Computed values

Q: What does PW91 give for Hf substituting for Ti in TiAl3 (C2/m) (1 in 6)?
A: The density of states within about 0.4 eV of the Fermi level is 0.570 states/eV per atom.

Task: estimate the GGA-PBE result for monoclinic Al₅Zn₂ (C2/m, #12).
Answer: density of states within about 0.4 eV of the Fermi level 0.386 states/eV per atom

Task: estimate the LDA result for Ni3Au2Cd3 (Pmmm).
Answer: density of states within about 0.4 eV of the Fermi level 0.610 states/eV per atom

Task: estimate the LAK result for rhombohedral Ag₃Au₂CuSn₆ (R3̄, #148).
Answer: density of states within about 0.4 eV of the Fermi level 0.345 states/eV per atom